Simulation summary

According to r2SCAN+rVV10, the band of the wag of PH2 bonded to Si (one mode per cell) at the reacting site after the step PH3(g) → PH2* + H* (at the two atoms of one dimer (bare Si and bare Ge)) on clean Si(001)-(2×1) surface (slab model with a cell area of 2.4 nm²) (remark: not checked against measurements; this method's intensities are noisy on Si and Ge, and weak ones by twofold or more; the product may have lower forms) has an integrated IR absorption intensity per cell, polarised along the surface normal of 1.5 km/mol.

According to DFT (PBEsol), the band of the Hf-O stretch of OH bonded to Hf (the 3rd highest in wavenumber of 3 such; 2 modes per cell) at the reacting site before the step Hf-O-H* + ZrCl4 → Hf-O-ZrCl3* + HCl (earlier: HfCl4 binds at O-H and loses Cl as HCl, then H2O replaces the grafted group's Cl with OH, releasing HCl (three times)) on (101) surface of α-cristobalite SiO2 with 4.9 Q³ silanols/nm² (slab model with a cell area of 1.6 nm²) (remark: not checked against measurements; rough, from few k-points) has an IR band intensity per simulation cell (sum over both field directions parallel to the surface) of 400 km/mol.